Simulation summary

surface reaction CH3C(CH)O(ads) + O(ads) → CH3C(C)O(ads) + OH(ads) on Mo(110) by RPBE//rev-vdW-DF2 -> activation barrier from the separately adsorbed reactants 1.29 eV
the reaction Rh(MeCp)(chd)* + H* → Rh(chd)* + MeCpH* on Rh(111), MeCpH: 1-methylcyclopentadiene, chd: 1,3-cyclohexadiene by RPBE//rev-vdW-DF2 (remark: the saddle is only one stage's, and another may be higher; DFT didn't follow the whole path; the saddle is mainly another motion than the bond's breaking) -> activation barrier from the separately adsorbed reactants 0.95 eV